Formula & Symmetry & Method & Nearest neighbours (Ta–O) [Å] & Nearest neighbours (Ba–O) [Å] \\
\hline
barium tantalum oxide (BaTa5O8) & P4/m & r²SCAN & 2.06 & 2.88 \\